Simulation summary

formula	symmetry	case	theory	remark	result
Ir-Co-Ni-Al compound IrCo$_2$NiAl$_4$	P4/mmm, No. 123	-	GGA-PBEsol	-	density of states within about 0.2 eV of the Fermi level 0.423 states/eV per atom; spin polarisation near the Fermi level 31.08 %; largest spin moment on one atom 0.395 μB
Cd1 Hg2 Se1 Te2	P3m1, No. 156	+5.4% shear strain between [1-100] and [11-20]	HSE	doubtful: the gap is so narrow that the bands may be crossed or inverted	calculated smallest direct gap 0.176 eV
Ge2 S5 Sb1 Sc1	P3m1, No. 156	-	MACE-MPA-0 (machine-learned potential)	doubtful: it includes the strain energy of another functional's geometry	formation energy -0.65 eV/atom
CdSiP2	I-42d	-	r²SCAN	-	electron effective mass 0.34 m_e